Simulation summary

According to PET-OMat-S (machine-learned potential), anticotunnite Li₂S (-1.5% (100) biaxial strain) has a total energy per atom referenced to zero strain of 1.938 meV atom⁻¹ and a mean in-plane stress (negative in compression) of -1.514 GPa.